Relaxed structures from a DFT study of Co substituting for Ru at the coincidence interface of RuAl(110) with Ta-terminated WC-type TaN(0001)

They can include metastable forms and reference structures, such as a clean host or a free molecule. Learned potentials proposed many of the starting structures, and made any amorphous part.

A periodic cell (Al72CoN60Ru71Ta80, net moment 0.7 μB), relaxed in r2SCAN with the first 64 atoms held:
284
Lattice="5.9655 8.4365 0 -11.931 8.4365 0 0.6049 -0.4314 24.0188" pbc="T T T"
Ru -0.198 3.877 0.05
Ru 2.674 3.873 0.046
Ru -9.371 7.977 0.029
Ru 2.785 8.096 0.05
Ru 5.657 8.091 0.046
Ru -6.388 12.195 0.029
Ru -3.021 3.96 0.136
Ru -6.536 7.944 0.085
Ru -0.039 8.178 0.136
Ru -3.553 12.163 0.085
Al -7.869 5.762 0.229
Al -4.887 9.981 0.229
Al 1.196 1.733 0.281
Al -4.742 5.963 0.293
Al 4.179 5.951 0.281
Al -1.648 6.105 0.28
Al -1.759 10.181 0.293
Al 1.334 10.323 0.28
Al -1.744 1.773 0.514
Al 1.239 5.992 0.514
Al -7.832 10.123 0.498
Al -4.849 14.341 0.498
N -7.121 5.087 20.329
N -4.138 9.305 20.329
N 0.288 2.91 20.411
N 2.993 4.179 20.408
N -2.124 4.574 20.388
N 0.577 5.854 20.417
N -4.454 6.329 20.361
N -9.497 6.762 20.38
N 3.271 7.128 20.411
N -1.829 7.568 20.38
N -6.803 8.029 20.374
N 5.976 8.397 20.408
N 0.858 8.792 20.388
N -9.223 9.69 20.395
N 3.56 10.072 20.417
N -1.472 10.547 20.361
N -6.514 10.981 20.38
N 1.154 11.786 20.38
N -3.82 12.247 20.374
N -6.24 13.908 20.395
Ta -5.48 4.962 21.841
Ta -7.744 6.663 21.811
Ta -5.074 7.925 21.828
Ta -2.498 9.18 21.841
Ta -4.761 10.881 21.811
Ta -2.091 12.143 21.828
Ta -0.699 1.495 21.908
Ta 2.005 2.802 21.868
Ta -3.192 3.158 21.86
Ta -0.463 4.375 21.855
Ta 2.284 5.713 21.908
Ta -2.798 6.119 21.855
Ta 4.987 7.02 21.868
Ta -0.21 7.376 21.86
Ta -10.173 8.265 21.854
Ta 2.52 8.593 21.855
Ta -7.499 9.578 21.879
Ta 0.185 10.337 21.855
Ta -7.19 12.484 21.854
Ta -4.517 13.796 21.879
Ru -2.602 7.623 24.012
Ru 0.381 11.841 24.012
Al -4.736 3.885 2.29
Ru -6.279 5.936 2.283
Ru -3.24 5.977 2.319
Al -10.753 8.021 2.336
Al -4.773 8.026 2.268
Al -1.754 8.104 2.288
Ru -6.261 10.121 2.336
Ru -3.297 10.155 2.282
Ru -0.257 10.196 2.32
Al -7.77 12.239 2.335
Al -1.791 12.245 2.27
Ru -3.278 14.339 2.337
Ru -0.242 1.743 2.411
Al -1.717 3.866 2.39
Al 1.213 3.882 2.358
Ru -0.286 5.993 2.386
Ru 2.742 5.961 2.411
Al -7.815 8.034 2.362
Al 1.268 8.084 2.389
Al 4.196 8.101 2.358
Ru -9.306 10.167 2.392
Ru 2.697 10.211 2.386
Al -4.831 12.252 2.364
Ru -6.323 14.385 2.392
Al -7.744 5.938 4.449
Al -4.761 5.95 4.432
Ru -6.248 8.044 4.411
Ru -9.256 8.051 4.439
Ru -3.266 8.061 4.41
Ru -0.279 8.077 4.45
Al -4.763 10.157 4.448
Al -1.778 10.168 4.433
Ru -6.274 12.27 4.438
Ru -3.264 12.262 4.413
Ru -0.283 12.278 4.412
Al 1.196 1.746 4.54
Al -1.77 1.752 4.515
Ru 2.697 3.849 4.463
Ru -3.263 3.858 4.454
Ru -0.283 3.866 4.483
Al -1.778 5.969 4.502
Al 1.214 5.97 4.512
Al 4.179 5.965 4.539
Ru 2.7 8.085 4.483
Ru 5.681 8.067 4.463
Al -7.747 10.156 4.464
Al 1.206 10.188 4.503
Al -4.763 14.374 4.463
Al -4.76 3.838 6.549
Al -7.74 8.054 6.495
Al -4.766 8.05 6.523
Al -1.77 8.055 6.542
Al -4.76 12.273 6.492
Al -1.777 12.268 6.53
Ru -0.29 1.759 6.626
Al -1.781 3.862 6.607
Al 1.205 3.862 6.574
Ru -6.256 5.936 6.555
Ru -3.277 5.952 6.591
Ru -0.278 5.968 6.622
Ru 2.692 5.977 6.623
Al -10.714 8.079 6.558
Al 1.201 8.08 6.607
Al 4.189 8.081 6.572
Ru -9.212 10.185 6.585
Ru -6.252 10.164 6.567
Ru -3.277 10.157 6.552
Ru -0.293 10.166 6.59
Ru 2.702 10.188 6.628
Al -7.733 12.297 6.557
Ru -6.228 14.405 6.585
Ru -3.267 14.382 6.566
Ru -9.173 8.064 8.637
Ru -6.297 8.052 8.631
Al -1.846 10.152 8.644
Ru -6.192 12.283 8.634
Ru -3.323 12.274 8.628
Al 1.274 1.76 8.668
Ru -3.3 3.857 8.749
Ru -0.263 3.882 8.737
Ru 2.704 3.886 8.673
Al -7.746 5.914 8.674
Al -4.82 5.929 8.655
Al -1.786 5.927 8.744
Al 4.259 5.978 8.666
Ru -3.265 8.015 8.659
Ru -0.317 8.057 8.748
Ru 2.727 8.098 8.731
Ru 5.687 8.107 8.673
Al -4.769 10.132 8.677
Al -7.718 10.208 8.691
Ru -0.283 12.236 8.675
Al -4.735 14.43 8.69
Al -1.76 1.79 8.768
Al 1.228 6.002 8.76
Al 1.195 10.146 8.752
Al -4.809 8.006 10.517
Al -10.678 8.112 10.532
Al -1.841 12.246 10.52
Al -7.693 12.327 10.53
Al -7.718 8.067 10.747
Al 1.223 8.091 10.746
Al -4.739 12.283 10.747
Al -4.858 3.679 10.786
Al -1.787 3.903 10.756
Al 1.348 4.008 10.774
Al -1.91 7.859 10.789
Al 4.329 8.23 10.774
Ru -0.037 1.877 10.921
Co -3.551 5.85 10.884
Ru 2.954 6.087 10.918
Ru -0.569 10.064 10.924
Ru -6.323 5.876 10.978
Ru -0.214 5.959 11.031
Ru -3.39 10.077 10.985
Ru -9.134 10.207 10.995
Ru -6.256 10.207 10.983
Ru 2.76 10.185 11.045
Ru -6.142 14.427 10.993
Ru -3.257 14.422 10.98
Ta -0.802 1.466 13.213
Ta 1.916 2.692 13.21
Ta -3.088 3.251 13.218
Ta -0.426 4.42 13.205
Ta -5.373 4.972 13.217
Ta 2.175 5.685 13.207
Ta -2.702 6.204 13.186
Ta -7.789 6.593 13.182
Ta 4.904 6.909 13.21
Ta -0.121 7.474 13.204
Ta -5.126 7.889 13.152
Ta -10.247 8.253 13.155
Ta 2.568 8.634 13.205
Ta -2.385 9.18 13.215
Ta -7.544 9.56 13.18
Ta 0.29 10.435 13.201
Ta -4.806 10.811 13.182
Ta -2.141 12.107 13.153
Ta -7.264 12.472 13.152
Ta -4.557 13.779 13.18
N -7.115 5.075 14.647
N -6.84 8.013 14.642
N -4.132 9.295 14.643
N -9.258 9.668 14.65
N -6.552 10.938 14.639
N -3.856 12.23 14.642
N -6.274 13.885 14.649
N -3.568 15.157 14.64
N 0.257 2.88 14.681
N -4.739 3.382 14.706
N 2.96 4.168 14.65
N -2.073 4.626 14.688
N 0.551 5.866 14.678
N -4.425 6.336 14.653
N 3.24 7.098 14.679
N -1.764 7.594 14.695
N 5.945 8.385 14.654
N 0.91 8.841 14.687
N 3.536 10.083 14.685
N -1.438 10.552 14.651
Ta -0.709 1.499 16.1
Ta 1.978 2.774 16.088
Ta -3.075 3.213 16.102
Ta -0.403 4.459 16.099
Ta -5.447 4.922 16.084
Ta 2.273 5.718 16.097
Ta -2.767 6.178 16.084
Ta -7.839 6.606 16.065
Ta 4.961 6.992 16.088
Ta -0.094 7.43 16.096
Ta -5.147 7.878 16.054
Ta -10.245 8.264 16.064
Ta 2.579 8.676 16.099
Ta -2.465 9.139 16.081
Ta -7.55 9.545 16.071
Ta 0.217 10.396 16.091
Ta -4.856 10.825 16.065
Ta -2.164 12.096 16.055
Ta -7.263 12.482 16.063
Ta -4.567 13.763 16.071
N 0.292 2.909 17.541
N 2.984 4.185 17.532
N -2.087 4.612 17.536
N -7.143 5.059 17.504
N 0.594 5.866 17.541
N -4.458 6.327 17.513
N 3.274 7.127 17.541
N -1.783 7.575 17.527
N -6.84 8.016 17.506
N 5.967 8.402 17.534
N 0.895 8.828 17.535
N -4.16 9.277 17.502
N -9.239 9.676 17.522
N 3.577 10.083 17.543
N -1.477 10.544 17.513
N -6.554 10.955 17.511
N 1.2 11.794 17.53
N -3.857 12.234 17.506
N -6.256 13.894 17.522
N -3.571 15.173 17.512
Ta -7.832 6.615 18.94
Ta -5.146 7.88 18.942
Ta -4.849 10.833 18.939
Ta -2.163 12.098 18.942
Ta -0.703 1.505 18.996
Ta 1.991 2.781 18.976
Ta -3.09 3.193 18.977
Ta -0.407 4.459 18.982
Ta -5.452 4.918 18.953
Ta 2.28 5.723 18.995
Ta -2.781 6.161 18.964
Ta 4.973 6.999 18.976
Ta -0.107 7.411 18.975
Ta -10.229 8.283 18.965
Ta 2.576 8.677 18.982
Ta -2.47 9.136 18.952
Ta -7.535 9.561 18.968
Ta 0.201 10.379 18.965
Ta -7.247 12.501 18.964
Ta -4.553 13.779 18.968

A slab (Al72CoN60Ru71Ta80, net moment 9.4 μB), relaxed in r2SCAN with the first 64 atoms held:
284
Lattice="5.9655 8.4365 0 -11.931 8.4365 0 0 0 34.61" pbc="T T F"
N -7.121 5.087 13.635
N -4.138 9.305 13.635
N 0.288 2.91 13.717
N -2.124 4.574 13.695
N 0.577 5.854 13.723
N -4.454 6.329 13.667
N -9.497 6.762 13.686
N 3.271 7.128 13.717
N -1.829 7.568 13.686
N -6.803 8.029 13.68
N 0.858 8.792 13.695
N -9.223 9.69 13.701
N 3.56 10.072 13.723
N -1.472 10.547 13.667
N -6.514 10.981 13.686
N 1.154 11.786 13.686
N -3.82 12.247 13.68
N -8.938 12.615 13.714
N -6.24 13.908 13.701
N -5.955 16.833 13.714
Ta -5.48 4.962 15.148
Ta -7.744 6.663 15.117
Ta -5.074 7.925 15.134
Ta -2.498 9.18 15.148
Ta -4.761 10.881 15.117
Ta -2.091 12.143 15.134
Ta -0.699 1.495 15.214
Ta -3.192 3.158 15.166
Ta -0.463 4.375 15.161
Ta 2.284 5.713 15.214
Ta -2.798 6.119 15.161
Ta -0.21 7.376 15.166
Ta -10.173 8.265 15.16
Ta 2.52 8.593 15.161
Ta -7.499 9.578 15.185
Ta 0.185 10.337 15.161
Ta -9.926 11.238 15.174
Ta -7.19 12.484 15.16
Ta -4.517 13.796 15.185
Ta -6.944 15.456 15.174
Ru -2.602 7.623 17.318
Ru 0.381 11.841 17.318
Ru 0.407 3.446 17.375
Ru -8.766 7.546 17.354
Ru -5.931 7.513 17.41
Ru 3.39 7.664 17.375
Ru -2.948 11.731 17.41
Ru -5.783 11.764 17.354
Ru -8.652 11.877 17.371
Ru -5.669 16.095 17.371
Ru -2.416 3.528 17.461
Ru 0.566 7.746 17.461
Al -7.264 5.331 17.554
Al -4.137 5.532 17.618
Al -1.043 5.674 17.604
Al -4.282 9.549 17.554
Al -10.13 9.738 17.606
Al -1.155 9.75 17.618
Al 1.939 9.892 17.604
Al -7.148 13.956 17.606
Al -1.139 1.342 17.839
Al 1.844 5.56 17.839
Al -7.227 9.692 17.823
Al -4.244 13.91 17.823
Ta -0.691 1.522 6.522
Ta -3.074 3.207 6.514
Ta -0.391 4.473 6.52
Ta -5.459 4.899 6.502
Ta 2.291 5.741 6.522
Ta -2.775 6.161 6.508
Ta -7.848 6.593 6.503
Ta -0.091 7.425 6.514
Ta -5.162 7.855 6.5
Ta -10.237 8.279 6.515
Ta 2.591 8.691 6.52
Ta -2.476 9.117 6.502
Ta -7.552 9.546 6.509
Ta 0.208 10.379 6.508
Ta -4.865 10.811 6.503
Ta -9.939 11.228 6.52
Ta -2.179 12.074 6.5
Ta -7.254 12.497 6.515
Ta -4.569 13.764 6.509
Ta -6.956 15.446 6.521
N 0.303 2.928 7.991
N -2.081 4.614 7.983
N 0.602 5.879 7.989
N -4.464 6.308 7.97
N 3.286 7.146 7.991
N -1.781 7.57 7.976
N -6.851 8.002 7.971
N 0.902 8.832 7.983
N -4.166 9.265 7.968
N -9.24 9.685 7.984
N 3.585 10.097 7.989
N -1.481 10.527 7.97
N -6.555 10.953 7.977
N 1.202 11.788 7.976
N -3.868 12.22 7.971
N -8.943 12.634 7.989
N -1.183 13.483 7.968
N -6.258 13.903 7.984
N -3.572 15.171 7.977
N -5.961 16.852 7.989
Ta -0.691 1.524 9.401
Ta -3.075 3.209 9.39
Ta -0.392 4.474 9.397
Ta -5.456 4.905 9.374
Ta 2.292 5.742 9.401
Ta -2.774 6.166 9.381
Ta -7.841 6.6 9.374
Ta -0.092 7.428 9.39
Ta -5.157 7.863 9.372
Ta -10.232 8.282 9.391
Ta 2.591 8.692 9.397
Ta -2.473 9.124 9.374
Ta -7.545 9.551 9.384
Ta 0.209 10.384 9.381
Ta -4.859 10.818 9.374
Ta -9.936 11.23 9.397
Ta -2.174 12.081 9.372
Ta -7.249 12.5 9.391
Ta -4.562 13.769 9.384
Ta -6.953 15.448 9.397
N 0.299 2.922 10.847
N -2.086 4.61 10.835
N -7.142 5.055 10.811
N 0.6 5.873 10.844
N -4.462 6.313 10.817
N 3.282 7.14 10.847
N -1.784 7.57 10.825
N -6.844 8.014 10.819
N 0.896 8.828 10.835
N -4.16 9.273 10.811
N -9.232 9.688 10.838
N 3.583 10.091 10.844
N -1.479 10.532 10.817
N -6.551 10.957 10.828
N 1.199 11.788 10.825
N -3.861 12.232 10.819
N -8.943 12.635 10.845
N -6.249 13.906 10.838
N -3.568 15.175 10.827
N -5.96 16.853 10.845
Ta -7.831 6.614 12.25
Ta -4.848 10.832 12.25
Ta -0.7 1.511 12.303
Ta -3.09 3.194 12.278
Ta -0.406 4.463 12.286
Ta -5.453 4.913 12.256
Ta 2.282 5.729 12.303
Ta -2.781 6.159 12.267
Ta -0.107 7.413 12.278
Ta -5.145 7.876 12.25
Ta -10.227 8.287 12.277
Ta 2.577 8.681 12.286
Ta -2.47 9.131 12.256
Ta -7.533 9.563 12.28
Ta 0.201 10.377 12.267
Ta -9.938 11.224 12.286
Ta -2.163 12.094 12.25
Ta -7.244 12.506 12.277
Ta -4.55 13.781 12.28
Ta -6.955 15.442 12.286
Al -4.138 3.452 19.61
Ru -5.681 5.509 19.607
Ru -2.642 5.547 19.636
Al -4.175 7.597 19.599
Al -1.156 7.671 19.61
Ru -2.698 9.727 19.606
Ru 0.341 9.765 19.635
Al -1.194 11.815 19.6
Ru 0.362 1.302 19.73
Al -1.113 3.433 19.715
Al 1.818 3.443 19.68
Ru 3.345 5.519 19.73
Ru 0.318 5.559 19.702
Al -10.142 7.587 19.671
Al -7.215 7.6 19.698
Al 1.87 7.651 19.714
Al 4.8 7.661 19.679
Ru -8.698 9.729 19.714
Ru -5.662 9.686 19.665
Ru 3.302 9.777 19.703
Al -7.162 11.806 19.671
Al -4.23 11.818 19.698
Ru -5.715 13.948 19.716
Ru -2.678 13.905 19.663
Al -4.167 5.524 21.744
Ru -2.669 7.633 21.739
Al -1.183 9.742 21.741
Ru 0.314 11.852 21.739
Al -1.164 1.316 21.817
Ru -2.672 3.423 21.771
Ru 0.326 3.427 21.803
Al -7.145 5.507 21.776
Al -1.186 5.532 21.798
Al 1.818 5.534 21.813
Ru -8.65 7.612 21.792
Ru -5.656 7.617 21.761
Ru 0.311 7.641 21.77
Ru 3.31 7.646 21.802
Al -7.155 9.721 21.794
Al -4.161 9.726 21.776
Al 1.797 9.75 21.798
Ru -8.635 11.843 21.795
Ru -5.667 11.83 21.788
Ru -2.673 11.834 21.761
Al -4.168 13.939 21.793
Ru -5.652 16.06 21.795
Al -10.128 9.737 21.854
Al -7.147 13.955 21.854
Ru 0.314 1.304 23.93
Al -4.17 3.415 23.871
Al -1.18 3.418 23.891
Al 1.812 3.409 23.908
Ru -5.654 5.525 23.885
Ru -2.679 5.523 23.89
Ru 0.314 5.527 23.907
Ru 3.291 5.525 23.928
Al -10.122 7.627 23.91
Al -7.152 7.622 23.888
Al -4.159 7.632 23.866
Al -1.185 7.631 23.871
Al 1.801 7.639 23.89
Al 4.793 7.631 23.909
Ru -8.629 9.719 23.93
Ru -5.66 9.73 23.898
Ru -2.665 9.74 23.882
Ru 0.301 9.744 23.889
Ru 3.295 9.748 23.908
Al -7.148 11.845 23.903
Al -4.162 11.84 23.882
Al -1.177 11.853 23.864
Ru -5.642 13.954 23.922
Ru -2.673 13.962 23.904
Al -1.185 1.301 26.016
Ru -2.676 3.418 25.986
Ru 0.312 3.41 25.997
Al -7.155 5.538 25.987
Al -4.167 5.527 25.991
Al -1.18 5.523 25.997
Al 1.799 5.52 26.017
Co -8.633 7.628 25.982
Ru -5.67 7.63 25.972
Ru -2.669 7.632 25.975
Ru 0.307 7.636 25.985
Ru 3.288 7.634 25.997
Al -10.113 9.723 26.017
Al -7.15 9.725 26.006
Al -4.159 9.739 25.987
Al -1.185 9.745 25.992
Al 1.798 9.744 25.997
Ru -8.633 11.84 26.004
Ru -5.65 11.846 25.992
Ru -2.669 11.856 25.978
Ru 0.307 11.855 25.975
Al -7.144 13.958 26.017
Al -4.146 13.972 26.006
Ru -5.632 16.066 25.998
Al -7.151 7.635 28.038
Ru 0.313 1.299 28.1
Al -4.171 3.417 28.069
Al -1.184 3.406 28.077
Al 1.806 3.404 28.085
Ru -5.658 5.525 28.078
Ru -2.672 5.522 28.089
Ru 0.307 5.519 28.102
Ru 3.29 5.523 28.111
Al -10.108 7.632 28.052
Al -4.164 7.628 28.058
Al -1.183 7.629 28.068
Al 1.793 7.631 28.076
Al 4.785 7.631 28.08
Ru -8.628 9.714 28.085
Ru -5.643 9.739 28.084
Ru -2.671 9.738 28.089
Ru 0.304 9.744 28.089
Ru 3.283 9.741 28.101
Al -7.141 11.848 28.084
Al -4.152 11.857 28.07
Al -1.185 11.856 28.064
Ru -5.647 13.96 28.096
Ru -2.663 13.986 28.07

A slab (Al72CoN60Ru71Ta80, net moment 9 μB), relaxed in r2SCAN with the first 64 atoms held:
284
Lattice="5.9655 8.4365 0 -11.931 8.4365 0 0 0 34.61" pbc="T T F"
N -7.121 5.087 13.635
N -4.138 9.305 13.635
N 0.288 2.91 13.717
N -2.124 4.574 13.695
N 0.577 5.854 13.723
N -4.454 6.329 13.667
N -9.497 6.762 13.686
N 3.271 7.128 13.717
N -1.829 7.568 13.686
N -6.803 8.029 13.68
N 0.858 8.792 13.695
N -9.223 9.69 13.701
N 3.56 10.072 13.723
N -1.472 10.547 13.667
N -6.514 10.981 13.686
N 1.154 11.786 13.686
N -3.82 12.247 13.68
N -8.938 12.615 13.714
N -6.24 13.908 13.701
N -5.955 16.833 13.714
Ta -5.48 4.962 15.148
Ta -7.744 6.663 15.117
Ta -5.074 7.925 15.134
Ta -2.498 9.18 15.148
Ta -4.761 10.881 15.117
Ta -2.091 12.143 15.134
Ta -0.699 1.495 15.214
Ta -3.192 3.158 15.166
Ta -0.463 4.375 15.161
Ta 2.284 5.713 15.214
Ta -2.798 6.119 15.161
Ta -0.21 7.376 15.166
Ta -10.173 8.265 15.16
Ta 2.52 8.593 15.161
Ta -7.499 9.578 15.185
Ta 0.185 10.337 15.161
Ta -9.926 11.238 15.174
Ta -7.19 12.484 15.16
Ta -4.517 13.796 15.185
Ta -6.944 15.456 15.174
Ru -2.602 7.623 17.318
Ru 0.381 11.841 17.318
Ru 0.407 3.446 17.375
Ru -8.766 7.546 17.354
Ru -5.931 7.513 17.41
Ru 3.39 7.664 17.375
Ru -2.948 11.731 17.41
Ru -5.783 11.764 17.354
Ru -8.652 11.877 17.371
Ru -5.669 16.095 17.371
Ru -2.416 3.528 17.461
Ru 0.566 7.746 17.461
Al -7.264 5.331 17.554
Al -4.137 5.532 17.618
Al -1.043 5.674 17.604
Al -4.282 9.549 17.554
Al -10.13 9.738 17.606
Al -1.155 9.75 17.618
Al 1.939 9.892 17.604
Al -7.148 13.956 17.606
Al -1.139 1.342 17.839
Al 1.844 5.56 17.839
Al -7.227 9.692 17.823
Al -4.244 13.91 17.823
Ta -0.691 1.523 6.522
Ta -3.074 3.207 6.514
Ta -0.391 4.473 6.52
Ta -5.459 4.899 6.502
Ta 2.292 5.741 6.522
Ta -2.775 6.161 6.508
Ta -7.848 6.593 6.503
Ta -0.091 7.425 6.514
Ta -5.162 7.856 6.5
Ta -10.237 8.279 6.515
Ta 2.592 8.691 6.52
Ta -2.476 9.118 6.502
Ta -7.551 9.546 6.509
Ta 0.208 10.38 6.508
Ta -4.865 10.811 6.503
Ta -9.938 11.228 6.521
Ta -2.179 12.074 6.5
Ta -7.254 12.497 6.515
Ta -4.569 13.764 6.509
Ta -6.956 15.446 6.521
N 0.303 2.928 7.99
N -2.081 4.614 7.982
N 0.602 5.879 7.988
N -4.464 6.308 7.969
N 3.286 7.146 7.99
N -1.781 7.57 7.975
N -6.851 8.002 7.97
N 0.902 8.832 7.982
N -4.166 9.265 7.967
N -9.24 9.685 7.984
N 3.585 10.097 7.988
N -1.481 10.527 7.969
N -6.555 10.953 7.976
N 1.202 11.788 7.975
N -3.868 12.22 7.97
N -8.944 12.634 7.989
N -1.183 13.483 7.967
N -6.258 13.903 7.984
N -3.572 15.171 7.976
N -5.961 16.852 7.989
Ta -0.691 1.524 9.401
Ta -3.075 3.21 9.39
Ta -0.392 4.474 9.397
Ta -5.456 4.905 9.374
Ta 2.292 5.742 9.401
Ta -2.774 6.166 9.381
Ta -7.841 6.6 9.374
Ta -0.092 7.428 9.39
Ta -5.157 7.863 9.372
Ta -10.232 8.282 9.391
Ta 2.591 8.692 9.397
Ta -2.473 9.124 9.374
Ta -7.545 9.551 9.384
Ta 0.209 10.384 9.381
Ta -4.859 10.818 9.374
Ta -9.936 11.23 9.397
Ta -2.174 12.081 9.372
Ta -7.249 12.5 9.391
Ta -4.562 13.769 9.384
Ta -6.953 15.448 9.397
N 0.299 2.922 10.847
N -2.086 4.61 10.834
N -7.143 5.055 10.811
N 0.6 5.873 10.843
N -4.462 6.313 10.817
N 3.282 7.14 10.847
N -1.784 7.57 10.825
N -6.844 8.014 10.819
N 0.896 8.828 10.834
N -4.16 9.273 10.811
N -9.232 9.688 10.838
N 3.583 10.091 10.844
N -1.479 10.532 10.817
N -6.551 10.957 10.827
N 1.199 11.788 10.825
N -3.861 12.232 10.819
N -8.943 12.635 10.845
N -6.249 13.906 10.838
N -3.568 15.175 10.827
N -5.96 16.853 10.845
Ta -7.831 6.614 12.25
Ta -4.848 10.832 12.25
Ta -0.7 1.511 12.303
Ta -3.09 3.194 12.278
Ta -0.406 4.463 12.286
Ta -5.453 4.913 12.256
Ta 2.282 5.729 12.303
Ta -2.781 6.159 12.267
Ta -0.107 7.413 12.278
Ta -5.145 7.876 12.25
Ta -10.227 8.287 12.277
Ta 2.577 8.681 12.286
Ta -2.47 9.131 12.256
Ta -7.533 9.563 12.28
Ta 0.201 10.377 12.267
Ta -9.938 11.224 12.286
Ta -2.162 12.094 12.25
Ta -7.244 12.506 12.277
Ta -4.55 13.781 12.28
Ta -6.955 15.442 12.286
Al -4.136 3.451 19.611
Ru -5.679 5.506 19.607
Ru -2.641 5.545 19.633
Al -4.174 7.596 19.601
Al -1.156 7.67 19.611
Ru -2.698 9.725 19.606
Ru 0.341 9.764 19.637
Al -1.193 11.814 19.602
Ru 0.362 1.3 19.729
Al -1.115 3.43 19.716
Al 1.817 3.441 19.68
Ru 3.348 5.519 19.728
Ru 0.318 5.557 19.703
Al -10.144 7.586 19.67
Al -7.212 7.597 19.698
Al 1.869 7.649 19.716
Al 4.8 7.66 19.681
Ru -8.697 9.728 19.715
Ru -5.661 9.685 19.665
Ru 3.3 9.774 19.702
Al -7.16 11.803 19.671
Al -4.231 11.816 19.699
Ru -5.715 13.946 19.718
Ru -2.68 13.902 19.664
Al -4.156 5.521 21.744
Ru -2.668 7.634 21.741
Al -1.183 9.74 21.746
Ru 0.317 11.85 21.74
Al -1.167 1.313 21.815
Ru -2.672 3.417 21.772
Ru 0.325 3.425 21.803
Al -7.157 5.501 21.764
Al -1.194 5.529 21.798
Al 1.832 5.532 21.802
Ru -8.652 7.61 21.789
Ru -5.654 7.612 21.762
Ru 0.309 7.638 21.772
Ru 3.31 7.647 21.805
Al -7.149 9.717 21.793
Al -4.159 9.721 21.777
Al 1.799 9.748 21.803
Ru -8.633 11.837 21.794
Ru -5.668 11.829 21.791
Ru -2.675 11.826 21.764
Al -4.168 13.934 21.799
Ru -5.651 16.055 21.796
Al -10.135 9.734 21.852
Al -7.15 13.954 21.86
Ru 0.303 1.3 23.931
Al -4.16 3.412 23.881
Al -1.187 3.421 23.901
Al 1.811 3.403 23.907
Ru -5.672 5.516 23.855
Ru -2.679 5.52 23.897
Ru 0.337 5.526 23.878
Ru 3.29 5.52 23.941
Al -10.129 7.624 23.905
Al -7.146 7.623 23.881
Al -4.152 7.622 23.875
Al -1.193 7.623 23.881
Al 1.807 7.642 23.89
Al 4.789 7.626 23.91
Ru -8.629 9.729 23.915
Ru -5.65 9.731 23.899
Ru -2.669 9.73 23.89
Ru 0.302 9.738 23.893
Ru 3.3 9.748 23.916
Al -7.149 11.842 23.905
Al -4.159 11.837 23.885
Al -1.181 11.84 23.864
Ru -5.647 13.948 23.933
Ru -2.672 13.948 23.909
Al -4.25 5.518 25.907
Al -1.098 5.521 25.914
Al -1.192 1.3 26.031
Ru 0.312 3.394 25.994
Al -7.127 5.515 26.011
Al 1.78 5.519 26.037
Ru -8.627 7.62 25.993
Ru -5.655 7.641 25.975
Ru 0.309 7.646 25.976
Ru 3.289 7.627 25.998
Al -10.117 9.73 26.015
Al -7.148 9.739 26.005
Al -4.154 9.734 26.004
Al -1.194 9.729 26
Al 1.811 9.744 26.006
Ru -8.64 11.848 26.004
Ru -5.651 11.84 25.991
Ru -2.666 11.843 25.979
Ru 0.308 11.829 25.968
Al -7.147 13.955 26.044
Al -4.153 13.951 26.035
Ru -5.651 16.064 26.002
Ru -2.671 3.465 26.069
Ru -2.677 7.576 26.054
Co -2.677 5.512 27.869
Ru 0.34 1.261 28.112
Al -4.204 3.346 28.086
Al -1.136 3.318 28.1
Al 1.786 3.415 28.088
Ru -5.554 5.521 28.078
Ru 0.203 5.512 28.093
Ru 3.264 5.522 28.124
Al -10.1 7.6 28.082
Al -7.123 7.616 28.075
Al 1.768 7.604 28.08
Al 4.784 7.609 28.09
Al -4.21 7.708 28.085
Al -1.153 7.681 28.083
Ru -8.629 9.734 28.107
Ru 0.306 9.733 28.099
Ru 3.281 9.705 28.116
Ru -5.676 9.769 28.098
Ru -2.666 9.763 28.101
Al -7.161 11.872 28.083
Al -4.156 11.86 28.076
Al -1.152 11.861 28.069
Ru -2.635 13.945 28.11
Ru -5.647 13.952 28.122
